Crystal & Symmetry & System & Method & Result \\
\hline
Si & Fd-3m & ordered alloy with Zn on 1 of 16 Si sites, neutral Si15Zn cell of symmetry F-43m, in tension along [111], other stresses relaxed & RPBE & σ$_{true}$ (tension, ε = 15%) 15.6 GPa; σ$_{true}$ (tension, ε = 17.5%) 16.4 GPa; σ$_{true}$ (tension, ε = 18.6%) 16.4 GPa; σ$_{true}$ (tension, ε = 20%) 16.3 GPa; σ$_{true}$ (tension, ε = 22.5%) 15.5 GPa \\
AlN & No. 186 & ordered alloy formed by replacing 1 out of every 8 Al atoms with Sc, wurtzite structure, neutral Al7ScN8 cell of symmetry P3m1, in tension along [0001], other stresses relaxed & DFT (PBEsol) & σ$_{true}$ (tension, ε = 15%) 35.5 GPa; σ$_{true}$ (tension, ε = 16%) 35.5 GPa; σ$_{true}$ (tension, ε = 17.5%) 35.0 GPa \\